Computed values

1. zircon (ZrSiO4), Mo atom occupying a Si lattice site: DD-RSH-CAM distance from the Mo atom to its nearest neighbour, O (charge +2) 1.72 Å, displacement of the Mo atom from the lattice site (charge +2) 0.00 Å, distance from the Mo atom to its nearest neighbour, O (charge +1) 1.78 Å, displacement of the Mo atom from the lattice site (charge +1) 0.00 Å, distance from the Mo atom to its nearest neighbour, O (charge 0) 1.84 Å, displacement of the Mo atom from the lattice site (charge 0) 0.00 Å
2. monoclinic ZrO2 (P21/c), interstitial Mo: DFT-HSE06 distance from the Mo atom to its nearest neighbour, O (charge -1) 2.11 Å, distance from the Mo atom to its nearest neighbour, O (charge -2) 2.14 Å
3. macedonite (lead(II) titanate), Mo interstitial defect: DFT-HSE06 distance from the Mo atom to its nearest neighbour, O (charge +1) 2.06 Å, distance from the Mo atom to its nearest neighbour, O (charge 0) 2.06 Å